Co(CO)3(NO) at the mono-H-terminated Si(111) surface, one H per topmost Si, undissociated, 0.87 molecules/nm²
functional: r2SCAN+rVV10
net Bader charge on the adsorbate: -0.02 e
vacuum level shift on adsorption: 0.02 eV

non-crystalline InGaZnO4, In atom (neighbours O at 2.07, 2.11, 2.19, 2.27, 2.28 and 2.33 Å; nearest metal Zn at 2.99 Å; 6.43 Å from the defect) at an O vacancy holding one H (charge 0; as H on metal; the missing O was bonded to 1 In, 2 Ga and 1 Zn; nearest metals Ga at 1.8 Å, Zn at 2.1 Å, In at 2.3 Å, Ga at 2.4 Å and In at 3.3 Å)
functional: HSE06 on r2SCAN geometries
remark: a learned potential made the glass; it may ionize in a larger cell; this form is never the stable one in HSE06
net s spin on the atom (in its PAW sphere): 0.002 electrons
net p spin on the atom (in its PAW sphere): 0.000 electrons
net d spin on the atom (in its PAW sphere): 0.000 electrons

the reaction cyclo[C(CH2O)CHCHCHCH]* → cyclo[C(CH2)CHCHCHCH]* + O* on Pt(111)
functional: harmonic transition-state theory on rev-vdW-DF2
remark: this method missed its lab check on barriers
log10 of the forward rate constant in s⁻¹ (200 °C): 4.3
log10 of the forward rate constant in s⁻¹ (300 °C): 5.9
log10 of the forward rate constant in s⁻¹ (400 °C): 7.0
log10 of the backward rate constant in s⁻¹ (300 °C, per site at unit coverages): 1.5

NH3* + F* → NH2* + HF* at the Si-terminated (021) facet of ZrSi2, Miller indices referred to axes c < a < b
functional: harmonic transition-state theory on optB88-vdW//rev-vdW-DF2
remark: the same calculation in rev-vdW-DF2 missed its lab check on barriers
log10 of the forward rate constant in s⁻¹ (200 °C, per site at unit coverages): 2.0
log10 of the forward rate constant in s⁻¹ (300 °C, per site at unit coverages): 3.8
log10 of the forward rate constant in s⁻¹ (400 °C, per site at unit coverages): 5.1
log10 of the backward rate constant in s⁻¹ (300 °C, per site at unit coverages): 7.9

SiO2 on the (110) surface of Si0.75Ge0.25 constrained in plane to the silicon lattice, O atom (bonded to 2 Si at 1.64 Å with an angle of 123°; 2.7 Å from the defect's centre; 3.6 Å into the amorphous SiO2 from the interface) at a Si dangling bond (backed by three O) with added OH (charge 0; 4.5 Å into the amorphous SiO2 from the interface) in a stack
functional: PBEsol ΔSCF on HSE06 geometries
remark: atoms' shifts narrowly missed their lab check; one small model of the interface
core-level O 1s binding-energy shift (relative to the same atom without the defect): 0.36 eV
initial-state part of the O 1s shift (relative to the same atom without the defect): 0.43 eV
final-state (screening) part of the O 1s shift (relative to the same atom without the defect): -0.07 eV

alpha-gallium nitride, nearest-neighbor Ca_Ga–Mn_Ga pair, charge-state-specific ground-state geometry
functional: DFT-HSE06
remark: not checked against measurements
lowest principal value of the elastic dipole (positive if it expands the crystal) (charge 0): 7.1 eV
middle principal value of the elastic dipole (positive if it expands the crystal) (charge 0): 12.8 eV
highest principal value of the elastic dipole (positive if it expands the crystal) (charge 0): 16.9 eV

hexagonal boron nitride, nearest-neighbor Be_B–N_B pair, at the measured lattice, charge +1, Cs symmetry, atom: the defect's N, with 3 N as neighbours
functional: DFT-r2SCAN
on-site force constant (stiffest axis, with all other atoms held): 70.8 eV/Å²
on-site force constant (middle axis, with all other atoms held): 57.7 eV/Å²
on-site force constant (softest axis, with all other atoms held): 19.3 eV/Å²

a-InGaZnO (In:Ga:Zn = 1:2:1), Ga atom (bonded to 5 O; 3.97 Å from the defect) at interstitial H (charge -1; as H on metal; nearest metals Zn at 1.6 Å, Zn at 1.8 Å, Zn at 2.9 Å, In at 3.3 Å and Ga at 3.5 Å)
functional: LAK on r2SCAN geometries
remark: such values missed their lab check; a learned potential made the glass; usually not the lowest form at this charge; includes a lasting rearrangement of the glass
quadrupole coupling C_Q of ⁷¹Ga: -20.4 MHz